Calculations on monoclinic ordered AuI0.75Br0.25 (Cm) with r2SCAN+rVV10 yield a calculated density of 7.94 g/cm³ and an energy of cohesion of 2.62 eV/atom.

Calculations on tetragonal Ni3Si (I-4) with r2SCAN yield a calculated density of 7.79 g/cm³, an energy relative to the most stable decomposition products of 80 meV/atom, an energy of cohesion of 5.01 eV/atom and a density of states at the Fermi energy of 0.62 per eV per atom. In the lab, Ni3Si (Pm-3m) shows a density of 7.91 g/cm³ (X-ray).

With r2SCAN, we obtain for tetragonal PaCo2Si2 (I4/mmm) an E_f of -0.72 eV/atom.

With r2SCAN+rVV10, we obtain for Pm4N2Se3 (C2/m) a calculated density of 6.32 g/cm³ and an energy relative to the most stable decomposition products of -19 meV/atom.

With r2SCAN, we obtain for tetragonal OsBeGe (I4mm) a calculated density of 12.42 g/cm³ and an energy of cohesion of 5.45 eV/atom.

With r2SCAN+rVV10, we obtain for orthorhombic Ag2S (Cmcm) a K0 of 46 GPa.

With r2SCAN, we obtain for rhombohedral RbFeF4 (R3m) a theoretical direct gap Eg^dir of 1.94 eV.

With r2SCAN+U, we obtain for MnWI5 (Ama2) a net magnetic moment μ of 0.00 μB/atom.

With HSE06, we obtain for hexagonal BaAgP (P6_3/mmc) a theoretical energy gap of 0.74 eV.

With r2SCAN+D4, we obtain for monoclinic (C2H6O)(Cl2) (C2/c) a theoretical direct gap Eg^dir of 2.69 eV.

With r2SCAN+rVV10, we obtain for Li4VBr6F (I-4m2) an average volume per atom of 25.0 Å3/atom.

With r2SCAN, we obtain for cubic AgNbO3 (Im-3) a calculated density of 6.82 g/cm³, an energy relative to the most stable decomposition products of 24 meV/atom and an energy of cohesion of 5.64 eV/atom. Experiment gives AgNbO3 (perovskite type) a density of 6.782 g/cm³ (X-ray cell volume).

Calculations on orthorhombic ThSeS (Pnma) with r2SCAN+rVV10 yield a min ω_opt(Γ) of 59 cm-1 and a highest zone-centre phonon wavenumber with the longitudinal-optical (LO) correction of 332 cm-1.

With PBEsol+U+V (U and V by linear response), we obtain for monoclinic Sm2CuFeO6 (P2_1/c) (element: Fe) (remark: 4f levels left out) an Eg (PBEsol+U+V) of 0.91 eV.

With optB86b-vdW, we obtain for monoclinic LiAuI4 (Pc) a calculated density of 5.81 g/cm³ and an energy relative to the most stable decomposition products of 30 meV/atom.

Calculations on orthorhombic BaAgO2Cl (Cmcm) with r2SCAN+rVV10 yield a K0 of 41 GPa.

Calculations on cubic perovskite RbMgF3 (Pm-3m) with r2SCAN yield a net magnetic moment μ of 0.00 μB/atom.

Calculations on the (013) surface of WNiIr (Imm2) (no spin) with r2SCAN yield a specific surface energy of 2.89 J m⁻².

Calculations on monoclinic HfV2S4 (P2/m) with r2SCAN yield a theoretical energy gap of 0.00 eV.

With HSE06, we obtain for hexagonal KLiWO4 (P6_3) an average volume per atom of 18.1 Å3/atom.

Calculations on Cu2SnBr2F4 (I4/mmm) with HSE06 yield a theoretical direct gap Eg^dir of 0.37 eV.

Calculations on monoclinic LiAc2TaO6 (C2/m) with r2SCAN yield an E_f of -3.39 eV/atom.

Calculations on Ni2CoTeO6 (R3) with r2SCAN yield a maximum on-site magnetic moment of 2.51 Bohr magnetons, a Js of 0.33 T and an energy advantage of parallel spin alignment over the best alternative arrangement of -16 meV per magnetic atom.

With HSEsol, we obtain for Cs2CdI2Cl2 (I4/mmm) an E_f of -1.56 eV/atom.